Computed values

gaseous IrH(CO)3⁺, doublet, cation of: tricarbonylhydridoiridium by ωB97X-D3(BJ) => maximum C-Ir-H angle 180 degrees